First-principles data

At the TM level, a SrZn2P2(101) slab (I4/mmm, tetragonal) (11.2 Å thick film) shows an electron affinity of 3.74 eV.
According to HSE06 hybrid DFT, BaCaN4 (C2) has a DOS near E_F (about ±0.4 eV) of 0.361 states/eV per atom.
According to r2SCAN+rVV10, substitutional Cl on the Te site (Cl_Te) (site 5 of 5) in Zn8Se3Te5 (P3m1, trigonal) (1-in-15 replacement) (remark: doubtful: it includes the strain energy of another functional's geometry) has a substitutional energy of 0.49 eV.
According to DFT (PBEsol), a tungsten digermanide(100) slab (Pnma, orthorhombic) (12.7 Å thick film) has a WF of 4.95 eV.